Calculated properties

With r2SCAN meta-GGA, we obtain for GeSn3O8 (Pmmm) (remark: doubtful: it includes the strain energy of another functional's geometry) an E_form of -1.51 eV per atom.
Calculations on trigonal Nb2N3 (No. 164) with PET-OMat-S (machine-learned potential) yield an E_form of -0.77 eV per atom.
Calculations on monoclinic ordered CoGe0.25Si0.75 (No. 4) with DFT (PBE) yield an E_form of -0.48 eV per atom.
Calculations on tetragonal SiO2 (No. 141) with PBE+D3(BJ) (remark: doubtful: it includes the strain energy of another functional's geometry) yield an E_form of -2.67 eV per atom. When SiO2 (low-temperature quartz, P3121) is measured, the formation enthalpy is -911.5 kJ/mol (298 K).
With DFT (PBE), we obtain for rhombohedral K4Mg2Ni6Au (No. 166) an E_form of 0.43 eV per atom.
Calculations on GaFeO3 (R-3) with DFT (PBEsol) (remark: doubtful: it includes the strain energy of another functional's geometry) yield an E_form of -1.71 eV per atom.
With DFT (PBE), we obtain for tetragonal ZrSnTe4 (No. 115) an E_form of -0.33 eV per atom.
Calculations on monoclinic Ba2MnO3 (No. 15) with PBE+U yield an E_form of -2.62 eV per atom.
Calculations on rhombohedral CoNi3Ge4 (No. 146) with DFT (PBEsol) yield an E_form of -0.24 eV per atom.
With PET-OMat-S (machine-learned potential), we obtain for hexagonal SrZrTe3 (No. 194) an E_form of -1.03 eV per atom.
Calculations on sudburyite (PdSb) (No. 194) (P63/mmc starting geometry) with DFT (PBEsol) yield an E_form of -0.46 eV per atom.
With SevenNet-0 (machine-learned potential), we obtain for RuNi3Ge3Si (Pm) (remark: doubtful: it relaxed to a cell whose proportions differ from the given one's by over 8%) an E_form of -0.38 eV per atom.
Calculations on orthorhombic CaMg (No. 74) with PBE+D3(BJ) yield an E_form of -0.01 eV per atom.
Calculations on hexagonal Sc2CoSiAs4 (No. 187) with DFT (PBEsol) yield an E_form of -0.07 eV per atom.
Calculations on rhombohedral RuAl2B6 (No. 166) with DFT (PBEsol) yield an E_form of -0.04 eV per atom.
With DFT (PBEsol), we obtain for monoclinic YSc4AlN6 (No. 8) an E_form of -1.83 eV per atom.
With r2SCAN meta-GGA, we obtain for monoclinic Rb2SrBaBr6 (No. 14) (remark: doubtful: it includes the strain energy of another functional's geometry) an E_form of -2.37 eV per atom.
With DFT-LDA, we obtain for CsKTe (F-43m) an E_form of -1.02 eV per atom.
Calculations on ScWPt2 (Amm2) with AM05 (remark: doubtful: it includes the strain energy of another functional's geometry) yield an E_form of -0.56 eV per atom.
With MACE-MPA-0 (machine-learned potential), we obtain for Pb8S3Se5 (Pm) an E_form of -0.56 eV per atom.
Calculations on monoclinic HfZrSe3Te (No. 11) with PBE+D3(BJ) yield an E_form of -1.21 eV per atom.
Calculations on rhombohedral ordered ZnS0.8Se0.2 (No. 160) with r²SCAN+D4 yield an E_form of -0.99 eV per atom.
Calculations on Hf2V3N5 (R-3m) with RPBE (remark: doubtful: it includes the strain energy of another functional's geometry) yield an E_form of -1.20 eV per atom.
Calculations on AuCuBr2 (P3m1) with DFT (PBE) yield an E_form of -0.12 eV per atom.
With DFT-LDA, we obtain for orthorhombic Ta5Nb (No. 47) an E_form of 0.18 eV per atom.
With DFT (PBE), we obtain for rhombohedral NiZn (No. 166) (C2/m starting geometry) an E_form of -0.14 eV per atom.
Calculations on monoclinic In3TeSeS (No. 8) with r²SCAN+D3(BJ) yield an E_form of -0.60 eV per atom.
Calculations on hexagonal TaSiC2 (No. 186) with MACE-MPA-0 (machine-learned potential) yield an E_form of 0.04 eV per atom.
Calculations on tetragonal ZrGeO4 (No. 115) with DFT (PBE) (remark: doubtful: it includes the strain energy of another functional's geometry) yield an E_form of -2.27 eV per atom.
Calculations on monoclinic AuAl (No. 11) with PET-OMAD-S (machine-learned potential) yield an E_form of -0.42 eV per atom. Measurements on AuAl (β) find a formation enthalpy of -77.4 kJ/mol.
With PET-OMAD-S (machine-learned potential), we obtain for trigonal PdGa2Si2 (No. 164) an E_form of -0.01 eV per atom.
Calculations on orthorhombic LuHf2Zr (No. 25) with DFT-LDA yield an E_form of 0.02 eV per atom.